First-principles data

tetragonal Ti₂MoPt intermetallic [P4/mmm] / r²SCAN / volume per atom 15.4 Å³/atom
C6H14Bi2I8N2O4S2 [P21] / HSE06 / computed Eg 3.15 eV
tetragonal calcium nickel carbide (Ca₂Ni₅C₃) [P4/mbm] / r²SCAN / DOS at the Fermi level 0.60 per eV per atom
orthorhombic Ba₃GeAs₄ [Pnma] / r2SCAN+rVV10 / E_form -1.06 eV per atom